Calculated properties

Task: estimate the DFT (PBE) result for PtPd2NiSi4 in #6 (+2% biaxial strain parallel to (001), zero out-of-plane strain).
Answer: mean density of states in a window of roughly ±0.2 eV centred on EF 0.300 states/eV per atom, strain-induced change in total energy 11.77 meV/atom and mean biaxial stress (tension positive) 6.211 GPa

Q: What does DFT (r2SCAN) give for TaTiSi4 in Amm2 (on the lattice of ZrTiSi4)?
A: The mean density of states in a window of roughly ±0.2 eV centred on EF is 0.464 states/eV per atom.

Q: What does rSCAN give for KBiRu2O6 in #44 (uniaxial strain ε = -3% along [001])?
A: The mean density of states in a window of roughly ±0.2 eV centred on EF is 0.276 states/eV per atom, the spin polarization P close to the Fermi level is -98.63 % and the maximum atom-resolved spin moment is 1.410 μB.

Task: estimate the DFT (r2SCAN) result for Sr2TaSnO6 in #123 (at p = 5 GPa).
Answer: mean density of states in a window of roughly ±0.2 eV centred on EF 0.349 states/eV per atom

Task: estimate the vdW-DF-cx result for WV2 in #227.
Answer: mean density of states in a window of roughly ±0.2 eV centred on EF 0.554 states/eV per atom

Task: estimate the r2SCAN+rVV10 result for iridium(IV) oxide in #136.
Answer: mean density of states in a window of roughly ±0.2 eV centred on EF 0.478 states/eV per atom

Q: What does DFT (PBE) give for LuNi4Sn in #216 (+1.5% biaxial strain parallel to (001), zero out-of-plane strain)?
A: The mean density of states in a window of roughly ±0.2 eV centred on EF is 0.921 states/eV per atom, the strain-induced change in total energy is 5.612 meV/atom and the mean biaxial stress (tension positive) is 4.186 GPa.

Q: What does DFT (PBE) give for In3SbSeTe5 in #8 (remark: doubtful)?
A: The mean density of states in a window of roughly ±0.2 eV centred on EF is 0.204 states/eV per atom.